First-principles data

Calculations on Cl on O's site in monoclinic ZrO2 (space group P21/c) (on the O site with 3 Zr neighbours at a mean 2.09 Å, net spin 1 μB at charge +2 and 0 μB at charge +1) with r2SCAN (remark: one charge is never the lowest (negative U); one charge would lose its carrier to a band; such energies were too low in their lab check) yield a photon energy of vertical emission on electron capture at charge +2, if radiative of 3.34 eV.
Calculations on gold replacing hafnium in Hf1 O4 Zr1 (space group Pc) (N↑ − N↓ equivalent to 0 μB at q = +1 and 1 μB at q = 0) with HSE06 (remark: such energies were too low in their lab check) yield a photon energy of vertical emission on electron capture at charge +1, if radiative of 2.60 eV.
With DD-r²SCAN, we obtain for Ca on Ga's site next to a vacancy of Ga in β-Ga2O3 (space group C2/m) (on the Ga site with 4 O neighbours at a mean 1.84 Å and the Ga site with 6 O neighbours at a mean 2.00 Å, net spin 2 μB at charge +2 and 1 μB at charge +1, in a metastable form at charge +2 and +1) (remark: one charge is never the lowest (negative U); the same atoms are lower as another defect; may be a broken-symmetry spin state; such values missed their lab check) a photon energy of vertical emission on electron capture at charge +2, if radiative of 3.30 eV.
With DD-r²SCAN, we obtain for oxygen replacing arsenic in Al1 As1 (N↑ − N↓ equivalent to 0 μB at q = +1 and 1 μB at q = 0) (remark: such values missed their lab check) a photon energy of vertical emission on electron capture at charge +1, if radiative of 0.45 eV, a vertical photoionisation energy for electron release from charge state 0 of 1.43 eV, a vertical emission energy for radiative hole capture at charge state 0 of 0.92 eV and an E_abs for hole photoemission to the valence band from q = +1 (vertical) of 1.89 eV.
With DD-r²SCAN, we obtain for B on Si's site next to interstitial Cu in alpha-quartz SiO2 (space group P3221) (net spin 1 μB at charge -1 and 0 μB at charge -2, in a metastable form at charge -1) (remark: it has rearranged away from the named sites; one charge is never the lowest (negative U); such values missed their lab check) a photon energy of vertical emission on electron capture at charge -1, if radiative of 2.65 eV, a vertical photoionisation energy for electron release from charge state -2 of 5.01 eV, a vertical emission energy for radiative hole capture at charge state -2 of 5.57 eV and an E_abs for hole photoemission to the valence band from q = -1 (vertical) of 7.93 eV.
Calculations on the tungsten–vacancy complex (W_Hf–V_O) in monoclinic HfO2 (at the O site with 3 Hf neighbors (average distance 2.08 Å), spin moment 2 μB in the -2 charge state and 1 μB in the -3 charge state) with DD-r²SCAN (remark: the spin is unsure; the host also self-traps holes; such values missed their lab check) yield a vertical emission energy for radiative hole capture at charge state -3 of 4.76 eV and an E_abs for hole photoemission to the valence band from q = -2 (vertical) of 6.38 eV.
Calculations on C on Si's site next to C on Si's site in beta-Si3N4 (space group P63/m) (net spin 1 μB at charge -1 and 0 μB at charge -2, in a metastable form at charge -2) with HISS (remark: one charge is never the lowest (negative U); such values missed their lab check) yield a photon energy of vertical emission on electron capture at charge -1, if radiative of 0.55 eV, a vertical photoionisation energy for electron release from charge state -2 of 2.56 eV, a vertical emission energy for radiative hole capture at charge state -2 of 4.07 eV and an E_abs for hole photoemission to the valence band from q = -1 (vertical) of 6.08 eV.
With HISS, we obtain for the phosphorus–carbon complex (P_C–C_i) in 4H-SiC (space group P63mc) (C_h site, net magnetic moment 0 μB when the charge is +1 and 1 μB when it is 0) (remark: may be a broken-symmetry spin state; it has rearranged away from the named sites; such values missed their lab check) a photon energy of vertical emission on electron capture at charge +1, if radiative of 0.46 eV, a vertical photoionisation energy for electron release from charge state 0 of 2.58 eV, a vertical emission energy for radiative hole capture at charge state 0 of 1.11 eV and an E_abs for hole photoemission to the valence band from q = +1 (vertical) of 3.23 eV.
Calculations on Zn on Sn's site in rutile SnO2 (space group P42/mnm) (net spin 3 μB at charge +1 and 2 μB at charge 0) with HISS (remark: the same atoms are lower as another defect; such values missed their lab check) yield a photon energy of vertical emission on electron capture at charge +1, if radiative of 1.46 eV and an E_abs for hole photoemission to the valence band from q = +1 (vertical) of 2.59 eV.
With HSE06, we obtain for the zinc–vacancy complex (Zn_Ga–V_Ga) in Ga1 N1 (M_tot = 2 μ_B at q = 0, M_tot = 3 μ_B at q = -1, metastable state at q = 0) (remark: the same atoms are lower as another defect; may be a broken-symmetry spin state; the spin is unsure; such energies were too low in their lab check) a photon energy of vertical emission on electron capture at charge 0, if radiative of 1.73 eV, a vertical photoionisation energy for electron release from charge state -1 of 2.67 eV, a vertical emission energy for radiative hole capture at charge state -1 of 0.54 eV and an E_abs for hole photoemission to the valence band from q = 0 (vertical) of 1.48 eV.
Calculations on calcium replacing indium in cubic In2O3 (at the In site with 6 O neighbors (average distance 2.18 Å), spin moment 1 μB in the 0 charge state and 0 μB in the -1 charge state) with HSE06 (remark: the same atoms are lower as another defect; such energies were too low in their lab check) yield a photon energy of vertical emission on electron capture at charge 0, if radiative of 0.77 eV.
With HISS, we obtain for the platinum–lithium complex (Pt_Si–Li_i) in Si (N↑ − N↓ equivalent to 1 μB at q = 0 and 2 μB at q = -1) (remark: the spin is unsure; such values missed their lab check) a photon energy of vertical emission on electron capture at charge 0, if radiative of 0.24 eV, a vertical photoionisation energy for electron release from charge state -1 of 0.48 eV, a vertical emission energy for radiative hole capture at charge state -1 of 0.94 eV and an E_abs for hole photoemission to the valence band from q = 0 (vertical) of 1.18 eV.
Calculations on substitutional palladium in cubic diamond (C) (N↑ − N↓ equivalent to 2 μB at q = 0 and 3 μB at q = -1) with HISS (remark: the spin is unsure; such values missed their lab check) yield a photon energy of vertical emission on electron capture at charge 0, if radiative of 2.01 eV, a vertical photoionisation energy for electron release from charge state -1 of 2.46 eV, a vertical emission energy for radiative hole capture at charge state -1 of 3.56 eV and an E_abs for hole photoemission to the valence band from q = 0 (vertical) of 4.01 eV.
Calculations on carbon replacing oxygen in A-La2O3 (M_tot = 1 μ_B at q = +1, M_tot = 2 μ_B at q = 0, metastable state at q = +1) with HISS (remark: one charge is never the lowest (negative U); a lower electronic state was found; such values missed their lab check) yield a photon energy of vertical emission on electron capture at charge +1, if radiative of 2.76 eV and a vertical photoionisation energy for electron release from charge state 0 of 4.41 eV.
With HISS, we obtain for antimony replacing gallium in As1 Ga1 (N↑ − N↓ equivalent to 0 μB at q = +2 and 1 μB at q = +1) (remark: such values missed their lab check) a photon energy of vertical emission on electron capture at charge +2, if radiative of 0.52 eV, a vertical photoionisation energy for electron release from charge state +1 of 0.92 eV, a vertical emission energy for radiative hole capture at charge state +1 of 0.80 eV and an E_abs for hole photoemission to the valence band from q = +2 (vertical) of 1.20 eV.
With HISS, we obtain for In on Ge's site next to a vacancy of Ge in diamond-cubic Ge (space group Fd-3m) (net spin 1 μB at charge 0 and 0 μB at charge -1) (remark: it has rearranged away from the named sites; the spin is unsure; such values missed their lab check) a photon energy of vertical emission on electron capture at charge 0, if radiative of 0.77 eV, a vertical photoionisation energy for electron release from charge state -1 of 0.83 eV, a vertical emission energy for radiative hole capture at charge state -1 of 0.23 eV and an E_abs for hole photoemission to the valence band from q = 0 (vertical) of 0.29 eV.
Calculations on titanium replacing molybdenum in molybdenite (MoS2) (space group P63/mmc) (N↑ − N↓ equivalent to 0 μB at q = 0 and 1 μB at q = -1) with HSE06 (remark: such energies were too low in their lab check) yield a photon energy of vertical emission on electron capture at charge 0, if radiative of 1.20 eV, a vertical photoionisation energy for electron release from charge state -1 of 1.21 eV, a vertical emission energy for radiative hole capture at charge state -1 of 0.12 eV and an E_abs for hole photoemission to the valence band from q = 0 (vertical) of 0.14 eV.
With HISS, we obtain for scandium replacing titanium in anatase (TiO2) (N↑ − N↓ equivalent to 1 μB at q = 0 and 0 μB at q = -1) (remark: the same atoms are lower as another defect; such values missed their lab check) a photon energy of vertical emission on electron capture at charge 0, if radiative of 1.41 eV.
With HSE06, we obtain for Fe on Ge's site in rutile GeO2 (space group P42/mnm) (net spin 3 μB at charge +1 and 2 μB at charge 0) (remark: such energies were too low in their lab check) a photon energy of vertical emission on electron capture at charge +1, if radiative of 2.92 eV and an E_abs for hole photoemission to the valence band from q = +1 (vertical) of 0.85 eV.
Calculations on the silver–vacancy complex (Ag_Zn–V_Zn) in O1 Zn1 (N↑ − N↓ equivalent to 0 μB at q = -1 and 1 μB at q = -2) with HISS (remark: a lower electronic state was found; such values missed their lab check) yield a photon energy of vertical emission on electron capture at charge -1, if radiative of 1.29 eV, a vertical photoionisation energy for electron release from charge state -2 of 2.83 eV, a vertical emission energy for radiative hole capture at charge state -2 of 0.63 eV and an E_abs for hole photoemission to the valence band from q = -1 (vertical) of 2.17 eV.
With r2SCAN, we obtain for silver replacing titanium in tetragonal SrTiO3 (space group I4/mcm) (N↑ − N↓ equivalent to 2 μB at q = -1 and 1 μB at q = -2) (remark: depends on the cell's size; may include a distortion of the host itself; such energies were too low in their lab check) a photon energy of vertical emission on electron capture at charge -1, if radiative of 0.23 eV, a vertical photoionisation energy for electron release from charge state -2 of 1.98 eV, a vertical emission energy for radiative hole capture at charge state -2 of 0.32 eV and an E_abs for hole photoemission to the valence band from q = -1 (vertical) of 2.07 eV.
Calculations on rhenium replacing aluminum in Al1 N1 (M_tot = 0 μ_B at q = 0, M_tot = 1 μ_B at q = -1, metastable state at q = -1) with HISS (remark: such values missed their lab check) yield a photon energy of vertical emission on electron capture at charge 0, if radiative of 0.73 eV, a vertical photoionisation energy for electron release from charge state -1 of 2.31 eV, a vertical emission energy for radiative hole capture at charge state -1 of 4.30 eV and an E_abs for hole photoemission to the valence band from q = 0 (vertical) of 5.89 eV.
Calculations on nitrogen replacing oxygen in cubic Y2O3 (space group Ia-3) (N↑ − N↓ equivalent to 2 μB at q = +3 and 1 μB at q = +2) with HISS (remark: it has rearranged away from the named sites; one charge is never the lowest (negative U); such values missed their lab check) yield a photon energy of vertical emission on electron capture at charge +3, if radiative of 3.31 eV and a vertical photoionisation energy for electron release from charge state +2 of 6.19 eV.
Calculations on silver replacing aluminum in alpha-Al2O3 (space group R-3c) (N↑ − N↓ equivalent to 1 μB at q = +1 and 2 μB at q = 0) with HSE06 (remark: such energies were too low in their lab check) yield a photon energy of vertical emission on electron capture at charge +1, if radiative of 5.56 eV, a vertical photoionisation energy for electron release from charge state 0 of 7.73 eV, a vertical emission energy for radiative hole capture at charge state 0 of 0.39 eV and an E_abs for hole photoemission to the valence band from q = +1 (vertical) of 2.55 eV.